We ran rev-vdW-DF2 on Co(CH2CHCH2)(CO)3 adsorbed on Si-terminated CoSi2(111) precovered with 6.1 CH2CHCH2 per nm² (1.49 nm² cell) (remark: this method missed its lab check on clean surfaces; the surface itself rearranges) and found that its adsorption energy (negative if bound) is -0.51 eV and its change in adsorption energy from the clean surface (positive if weaker) is 0.05 eV.